Simulation summary

With HISS, we obtain for HfTa₃C₂ (P-3m1) a C33 of 526.9 GPa, a C44 of 151.6 GPa and a ν (Hill average) of 0.211.
Calculations on Hf₂ZrNbN₄ (R-3m) with DFT-PBEsol yield a C33 of 439.1 GPa, a C44 of 217.4 GPa, a ν (Hill average) of 0.260, an aggregate compressional wave velocity VP of 6.803 km/s, a polycrystalline transverse sound velocity of 3.877 km/s and a Debye temperature (elastic) of 572.0 K.
With DFT-PBEsol, we obtain for Pd4Ni (I4/mmm) a C33 of 249.2 GPa, a C44 of 104.2 GPa, a maximum spin magnetic moment on a single atom of 0.888 Bohr magnetons, a ν (Hill average) of 0.346, an aggregate compressional wave velocity VP of 5.055 km/s and a polycrystalline transverse sound velocity of 2.452 km/s.
With DFT-PBEsol, we obtain for CdSnCl₆ (R-3) a C33 of 55.90 GPa, a C44 of 18.21 GPa, a ν (Hill average) of 0.264, an aggregate compressional wave velocity VP of 3.496 km/s, a polycrystalline transverse sound velocity of 1.978 km/s and a Debye temperature (elastic) of 226.2 K.
With DFT-PBEsol, we obtain for W₅Ir₄Ni (P4/mmm) a C33 of 543.1 GPa, a C44 of 232.6 GPa, a ν (Hill average) of 0.272, an aggregate compressional wave velocity VP of 5.426 km/s, a polycrystalline transverse sound velocity of 3.039 km/s and a Debye temperature (elastic) of 414.1 K.
Calculations on Sr₄Zn (I4/mmm) with DFT-r2SCAN yield a C33 of 29.23 GPa, a C44 of 10.21 GPa, a ν (Hill average) of 0.236, an aggregate compressional wave velocity VP of 3.090 km/s, a polycrystalline transverse sound velocity of 1.816 km/s and a Debye temperature (elastic) of 168.9 K.
With DFT-PBEsol, we obtain for Zr₃Ni₄Si₂ (P-62m) a C33 of 218.9 GPa, a C44 of 110.1 GPa, a ν (Hill average) of 0.321, an aggregate compressional wave velocity VP of 6.106 km/s, a polycrystalline transverse sound velocity of 3.133 km/s and a Debye temperature (elastic) of 428.8 K.
With DFT-PBEsol, we obtain for HfIr₈ (I4/mmm) a C33 of 530.4 GPa, a C44 of 242.1 GPa, a ν (Hill average) of 0.259, an aggregate compressional wave velocity VP of 5.276 km/s, a polycrystalline transverse sound velocity of 3.008 km/s and a Debye temperature (elastic) of 407.5 K.
Calculations on Ti₃Pd₂ (P4/mmm) with DFT-PBEsol yield a C33 of 220.8 GPa, a C44 of 89.01 GPa, a maximum spin magnetic moment on a single atom of 0.000 Bohr magnetons, a ν (Hill average) of 0.341, an aggregate compressional wave velocity VP of 5.519 km/s and a polycrystalline transverse sound velocity of 2.711 km/s.
With DFT-PBEsol, we obtain for In₂CrAlO₆ (R3) a C33 of 227.5 GPa, a C44 of 95.67 GPa, a maximum spin magnetic moment on a single atom of 2.772 Bohr magnetons, a magnetocrystalline anisotropy energy (MAE, easy axis positive) of 0.002 meV/atom, a Ku of 0.030 MJ/m³ and an orbital moment m_orb of the most strongly magnetic element of -0.035 Bohr magnetons.
With DFT-HSE06, we obtain for LaYMg₆ (P4/mmm) a C33 of 57.29 GPa, a C44 of 40.39 GPa, a frequency of the highest optical mode at Γ in the computed cell of 237.7 1/cm, a ν (Hill average) of 0.222, an aggregate compressional wave velocity VP of 4.985 km/s and a polycrystalline transverse sound velocity of 2.979 km/s.
With DFT-PBEsol, we obtain for Nb₂IrCo₃ (P6₃/mmc) a C33 of 428.2 GPa, a C44 of 69.93 GPa, a ν (Hill average) of 0.337, an aggregate compressional wave velocity VP of 5.895 km/s, a polycrystalline transverse sound velocity of 2.923 km/s and a Debye temperature (elastic) of 414.6 K.